Co2RhNi3Mg6 (Immm, no. 71) / r2SCAN / lattice constant a 4.265 Å / lattice constant b 6.033 Å / lattice constant c 12.80 Å / density 5.473 g/cm³ / mean distance to the nearest neighbour 2.596 Å / shortest distance from Mg to its first shell of neighbours 2.588 Å